First-principles data

With ωB97M-V//ωB97X-D3(BJ), we obtain for the gas-phase dissociative ionization e⁻ + 4-MeC6H4NH2 → C7H7⁺ (SMILES Cc1cc[c]cc1) + NH2 + 2 e⁻ (parent molecule: 4-methylaniline) a thermochemical threshold Eth(0 K) of 12.44 eV.

With ωB97M-V//ωB97X-D3(BJ), we obtain for the TaH2Cl2⁻ + Cl dissociation channel of electron attachment to an isolated TaH2Cl3 molecule (remark: not checked against measurements) a thermochemical threshold Eth(0 K) of 2.64 eV.

Calculations on the gas-phase electron-impact dissociative ionization ZnCl(OSiH3) + e⁻ → SiH3O⁺ (rearranged) + ZnCl + 2e⁻ with CCSD(T)//ωB97X-D3(BJ) (remark: not checked against measurements) yield a thermochemical threshold Eth(0 K) of 10.77 eV.

With B2GP-PLYP-D3(BJ)//ωB97X-D3(BJ), we obtain for the gas-phase dissociative ionization e⁻ + MoO2(OiPr) → MoO2⁺ + OiPr + 2 e⁻ (remark: not checked against measurements; spin-contaminated) a thermochemical threshold Eth(0 K) of 13.31 eV.

Calculations on the gas-phase dissociative ionization e⁻ + Nb(OMe)2 → Nb(OMe) + OCH3⁺ (rearranged) + 2 e⁻ with ωB97M-V//ωB97X-D3(BJ) (remark: not checked against measurements) yield a thermochemical threshold Eth(0 K) of 12.30 eV.

Calculations on dissociative ionization of gaseous Sn(NH2) by electron impact yielding Sn⁺ + NH2 + 2 e⁻ with PBE0-D3(BJ)//ωB97X-D3(BJ) (remark: not checked against measurements) yield a thermochemical threshold Eth(0 K) of 10.13 eV.

Calculations on the Cl⁻ + WFCl4⁺ ion-pair channel of gas-phase WFCl5 under electron impact with ωB97M-V//ωB97X-D3(BJ) (remark: not checked against measurements) yield a thermochemical threshold Eth(0 K) of 7.24 eV.

Calculations on electron attachment to an isolated B(OH)3 molecule with dissociation into neutral B(OH)2 and the OH⁻ anion with B2GP-PLYP-D3(BJ)//ωB97X-D3(BJ) (remark: not checked against measurements) yield a thermochemical threshold Eth(0 K) of 4.49 eV.

With CCSD(T)//ωB97X-D3(BJ), we obtain for the gas-phase dissociative electron attachment e⁻ + tBuSH → StBu + H⁻ (parent molecule: tert-butanethiol) (remark: not checked against measurements) a thermochemical threshold Eth(0 K) of 3.00 eV.

Calculations on the gas-phase ion-pair formation e⁻ + SeCl(OEt) → SeCl⁻ + OEt⁺ (rearranged) + e⁻ with CCSD(T)//ωB97X-D3(BJ) (remark: not checked against measurements) yield a thermochemical threshold Eth(0 K) of 6.29 eV.

Calculations on the F⁻ + WCl3⁺ ion-pair channel of gas-phase WFCl3 under electron impact with PBE0-D3(BJ)//ωB97X-D3(BJ) (remark: not checked against measurements; a ground state's spin is unsure) yield a thermochemical threshold Eth(0 K) of 9.99 eV.

With CCSD(T)//ωB97X-D3(BJ), we obtain for the gas-phase dissociative ionization e⁻ + TiF2(NMe2) → TiF(NMe2) + F⁺ + 2 e⁻ (remark: not checked against measurements) a thermochemical threshold Eth(0 K) of 24.03 eV.

Calculations on the NiCl(NH3)⁺ + Cl + 2e⁻ channel in electron ionization of gaseous NiCl2(NH3) with r2SCAN-D4//ωB97X-D3(BJ) (remark: not checked against measurements) yield a thermochemical threshold Eth(0 K) of 11.17 eV.

With B2GP-PLYP-D3(BJ)//ωB97X-D3(BJ), we obtain for the Cl⁺ + Cd + 2e⁻ channel in the electron ionization of gas-phase CdCl (remark: not checked against measurements) a thermochemical threshold Eth(0 K) of 14.73 eV.

Calculations on the gas-phase dissociative ionization e⁻ + Ta(O)Me → TaO + CH3⁺ + 2 e⁻ with PBE0-D3(BJ)//ωB97X-D3(BJ) (remark: not checked against measurements) yield a thermochemical threshold Eth(0 K) of 12.75 eV.

With r2SCAN-D4//ωB97X-D3(BJ), we obtain for the gas-phase dissociative ionization e⁻ + BMe2(OCH2CF3) → BMe(OCH2CF3)⁺ + CH3 + 2 e⁻ (remark: not checked against measurements) a thermochemical threshold Eth(0 K) of 10.33 eV.

Calculations on electron attachment to an isolated IrH(PF3)2 molecule with dissociation into neutral IrH(PF3) and the PF3⁻ anion with B2GP-PLYP-D3(BJ)//ωB97X-D3(BJ) (remark: not checked against measurements) yield a thermochemical threshold Eth(0 K) of 2.40 eV.

Calculations on the gas-phase ion-pair formation e⁻ + BMe(NH3) → B(NH3)⁺ + CH3⁻ + e⁻ with ωB97M-V//ωB97X-D3(BJ) (remark: not checked against measurements) yield a thermochemical threshold Eth(0 K) of 9.53 eV.

With ωB97M-V//ωB97X-D3(BJ), we obtain for the gas-phase ion-pair formation e⁻ + HfCp(OH) → HfCp⁺ + OH⁻ + e⁻ (remark: not checked against measurements; spin-contaminated; a ground state's spin is unsure) a thermochemical threshold Eth(0 K) of 10.02 eV.

Calculations on the gas-phase dissociative ionization e⁻ + VF3 → VF2 + F⁺ + 2 e⁻ with ωB97M-V//ωB97X-D3(BJ) (remark: not checked against measurements) yield a thermochemical threshold Eth(0 K) of 22.56 eV.

With r2SCAN-D4//ωB97X-D3(BJ), we obtain for the gas-phase dissociative ionization e⁻ + PGMEA → CH3OCH2CH(O)CH3⁺ (rearranged) + CH3CO + 2 e⁻ (parent molecule: 1-methoxy-2-propyl acetate) a thermochemical threshold Eth(0 K) of 9.73 eV.

With CCSD(T)//ωB97X-D3(BJ), we obtain for dissociative electron capture by gaseous NH2I to give NHI + H⁻ (remark: not checked against measurements) a thermochemical threshold Eth(0 K) of 3.29 eV.

With r2SCAN-D4//ωB97X-D3(BJ), we obtain for the gas-phase dissociative ionization e⁻ + SiCl(NMe2)3 → SiCl(NMe2)2⁺ + NMe2 + 2 e⁻ (remark: not checked against measurements) a thermochemical threshold Eth(0 K) of 9.70 eV.

Calculations on dissociative electron capture by gaseous Zn(SiCl3)Cl to give Zn(SiCl3) + Cl⁻ with B2GP-PLYP-D3(BJ)//ωB97X-D3(BJ) (remark: not checked against measurements) yield a thermochemical threshold Eth(0 K) of 0.90 eV.

Calculations on dissociative electron capture by gaseous RuO2F2 to give RuO2F + F⁻ with B2GP-PLYP-D3(BJ)//ωB97X-D3(BJ) (remark: not checked against measurements) yield a thermochemical threshold Eth(0 K) of -0.19 eV.

With CCSD(T)//ωB97X-D3(BJ), we obtain for the gas-phase dissociative ionization e⁻ + Ca(allyl)2 → Ca(allyl) + allyl⁺ + 2 e⁻ (remark: not checked against measurements) a thermochemical threshold Eth(0 K) of 10.66 eV.

Calculations on the gas-phase dissociative ionization e⁻ + BH2(NHtBu) → BH(NHtBu) + H⁺ + 2 e⁻ with ωB97M-V//ωB97X-D3(BJ) (remark: not checked against measurements) yield a thermochemical threshold Eth(0 K) of 17.99 eV.

With r2SCAN-D4//ωB97X-D3(BJ), we obtain for the gas-phase dissociative ionization e⁻ + TaH → Ta⁺ + H + 2 e⁻ (remark: not checked against measurements; includes a large, rough spin-orbit shift; a ground state's spin is unsure; an atom's spin-orbit lowering may be too small) a thermochemical threshold Eth(0 K) of 9.87 eV.

With r2SCAN-D4//ωB97X-D3(BJ), we obtain for the gas-phase EI fragmentation pathway Ge(OAc)2 + e⁻ → [Ge(OAc)]⁺ + OAc + 2e⁻ (remark: not checked against measurements) a thermochemical threshold Eth(0 K) of 10.75 eV.

With r2SCAN-D4//ωB97X-D3(BJ), we obtain for the gas-phase dissociative electron attachment e⁻ + i-C3F7OCH3 → i-C3F7 + OCH3⁻ (parent molecule: heptafluoroisopropyl methyl ether) (remark: not checked against measurements) a thermochemical threshold Eth(0 K) of 2.17 eV.

Calculations on the gas-phase ion-pair formation e⁻ + PHBr → PBr⁺ + H⁻ + e⁻ with PBE0-D3(BJ)//ωB97X-D3(BJ) (remark: not checked against measurements) yield a thermochemical threshold Eth(0 K) of 11.44 eV.

With r2SCAN-D4//ωB97X-D3(BJ), we obtain for the gas-phase dissociative electron attachment e⁻ + InH2(NEtMe) → InH(NEtMe) + H⁻ (remark: not checked against measurements) a thermochemical threshold Eth(0 K) of 2.22 eV.